First-principles data

With r2SCAN+rVV10, we obtain for monoclinic La₆AsP₃S₂ (space group C2/m, monoclinic) an absolute value of the nuclear quadrupole coupling constant of sulfur of 0.679 MHz and a highest nuclear quadrupole resonance frequency of sulfur of 0.359 MHz.
Calculations on ScZn4Al (space group C2/m) with r²SCAN yield an absolute value of the nuclear quadrupole coupling constant of zinc of 17.3 MHz, a highest nuclear quadrupole resonance frequency of zinc of 5.15 MHz, an electric field gradient (EFG) Vzz at aluminum nuclei of -2.71 ×10²¹ V/m², an EFG asymmetry (Al) of 0.16, an absolute value of the nuclear quadrupole coupling constant of aluminum of 9.62 MHz and a highest nuclear quadrupole resonance frequency of aluminum of 2.87 MHz.
Calculations on tetragonal V-Co-Ni compound V₃CoNi₄ (space group I4/mmm, tetragonal) with r²SCAN yield an absolute value of the nuclear quadrupole coupling constant of nickel of 6.62 MHz and a highest nuclear quadrupole resonance frequency of nickel of 3.59 MHz.
Calculations on Hf2TiZnN (space group P4/mmm) with r²SCAN yield an absolute value of the nuclear quadrupole coupling constant of titanium of 66.6 MHz, a highest nuclear quadrupole resonance frequency of titanium of 14.3 MHz, an electric field gradient (EFG) Vzz at zinc nuclei of -1.25 ×10²¹ V/m², an EFG asymmetry (Zn) of 0.00, an absolute value of the nuclear quadrupole coupling constant of zinc of 3.70 MHz and a highest nuclear quadrupole resonance frequency of zinc of 1.11 MHz.
Calculations on KCeTiO4 (space group P4/nmm) with r2SCAN+U yield an absolute value of the nuclear quadrupole coupling constant of titanium of 6.65 MHz and a highest nuclear quadrupole resonance frequency of titanium of 1.42 MHz.
With r²SCAN, we obtain for PdAu8Zn2 (space group C2/m) an absolute value of the nuclear quadrupole coupling constant of zinc of 4.99 MHz and a highest nuclear quadrupole resonance frequency of zinc of 1.34 MHz.
Calculations on orthorhombic potassium strontium fluoride KSr₂F₆ (space group Immm, orthorhombic) with r²SCAN yield an absolute value of the nuclear quadrupole coupling constant of strontium of 17.6 MHz and a highest nuclear quadrupole resonance frequency of strontium of 2.92 MHz.
With r²SCAN, we obtain for hexagonal Th-Rh-Al compound ThRhAl (space group P-62m, hexagonal) an absolute value of the nuclear quadrupole coupling constant of aluminum of 5.82 MHz and a highest nuclear quadrupole resonance frequency of aluminum of 1.62 MHz.